InGaZnO4 (amorphous, low density, 5.53 g/cm³), O atom (neighbours Ga at 1.88 Å (which has 4 O), Ga at 1.91 Å (4 O), Zn at 2.06 Å (4 O), Zn at 2.40 Å (4 O); 2.29 Å from the defect) at an O vacancy (charge 0; the missing O was bonded to 1 In, 1 Ga and 1 Zn; nearest metals Zn at 2.2 Å, In at 2.2 Å, Ga at 2.6 Å, Zn at 3.2 Å and Zn at 3.3 Å) | r²SCAN with half a core hole (remark: such values missed their lab check; a learned potential made the glass; it may ionize in a larger cell) | change in oxygen K-edge X-ray absorption onset energy from that of the same atom without the defect: -0.05 eV | O K-edge XAS centroid shift vs. the same atom in the defect-free structure: -0.41 eV